{"formula": "Tl3Zn2Cl2F5", "sg": "I4/mmm", "xc": "r2SCAN+rVV10 shifted to the HSE06 gap", "refractive index at 589 nm (across c)": 2.04, "refractive index at 589 nm (along c)": 2.00}
{"formula": "Ca(N3)2 (calcium azide)", "sg": "Fddd", "xc": "r2SCAN shifted to the HSE06 gap", "refractive index at 589 nm (along a)": 2.28, "refractive index at 589 nm (along b)": 2.05, "refractive index at 589 nm (along c)": 1.54}
{"formula": "Dy2CF2", "sg": "P-3m1", "xc": "r2SCAN shifted to the HSE06 gap", "refractive index at 589 nm (across c)": 3.50, "refractive index at 589 nm (along c)": 2.55}
{"formula": "CsIn5Br6", "sg": "C2/m", "xc": "r2SCAN+rVV10 shifted to the HSE06 gap", "refractive index at 589 nm (along b)": 2.49, "refractive index at 589 nm (at 21° from c)": 2.50, "refractive index at 589 nm (at 36° from a)": 2.51}
{"formula": "SiH4Te", "sg": "Amm2", "xc": "r2SCAN+rVV10 shifted to the HSE06 gap", "refractive index at 589 nm (along a)": 2.30, "refractive index at 589 nm (along b)": 1.79, "refractive index at 589 nm (along c)": 1.93}
{"formula": "La9InGe3S21", "sg": "R3", "xc": "r2SCAN shifted to the HSE06 gap", "refractive index at 589 nm (across c)": 2.67, "refractive index at 589 nm (along c)": 2.68}
{"formula": "CoV(PO4)2", "sg": "P21/m", "xc": "r2SCAN+U shifted to the HSE06 gap", "refractive index at 589 nm (along b)": 1.89, "refractive index at 589 nm (at 28° from a)": 1.99, "refractive index at 589 nm (at 30° from c)": 2.21}
{"formula": "Na2AcNpCl8", "sg": "P2/m", "xc": "r2SCAN+rVV10 shifted to the HSE06 gap", "refractive index at 589 nm (at 10° from a)": 1.74, "refractive index at 589 nm (at 10° from c)": 1.76, "refractive index at 589 nm (along b)": 1.76}
{"formula": "K3TbDy2O6", "sg": "C2/m", "xc": "r2SCAN shifted to the HSE06 gap", "refractive index at 589 nm (perpendicular to the ab plane)": 1.78, "refractive index at 589 nm (along a)": 1.86, "refractive index at 589 nm (along b)": 1.86}
{"formula": "Cs3LaI6", "sg": "P42/m", "xc": "r2SCAN+rVV10 shifted to the HSE06 gap", "refractive index at 589 nm (across c)": 1.96, "refractive index at 589 nm (along c)": 1.95}
{"formula": "CsCuCdS2", "sg": "Cmme", "xc": "r2SCAN+rVV10 shifted to the HSE06 gap", "refractive index at 589 nm (along a)": 2.27, "refractive index at 589 nm (along b)": 2.21, "refractive index at 589 nm (along c)": 2.27}
{"formula": "BaHg2TcF8", "sg": "P-1", "xc": "r2SCAN shifted to the HSE06 gap", "refractive index at 589 nm (at 31° from b)": 1.60, "refractive index at 589 nm (at 37° from a)": 1.62, "refractive index at 589 nm (at 36° from c)": 1.81}
{"formula": "MnInTiTe3", "sg": "P21/m", "xc": "r2SCAN+rVV10 shifted to the HSE06 gap", "refractive index at 589 nm (at 27° from c)": 4.09, "refractive index at 589 nm (along b)": 4.41, "refractive index at 589 nm (at 41° from a)": 4.59}
{"formula": "C15H10Cl2N2O2", "sg": "P-1", "xc": "r2SCAN+rVV10 shifted to the HSE06 gap", "refractive index at 589 nm (at 14° from b)": 1.62, "refractive index at 589 nm (nearly perpendicular to the ab plane)": 2.05, "refractive index at 589 nm (at 28° from a)": 2.60}
{"formula": "NaSbTeS", "sg": "R3m", "xc": "r2SCAN+rVV10 shifted to the HSE06 gap", "refractive index at 589 nm (across c)": 5.21, "refractive index at 589 nm (along c)": 4.04}
{"formula": "K2ThMo3O12", "sg": "C2/c", "xc": "r2SCAN shifted to the HSE06 gap", "refractive index at 589 nm (along b)": 2.00, "refractive index at 589 nm (at 41° from c)": 2.02, "refractive index at 589 nm (at 26° from a)": 2.03}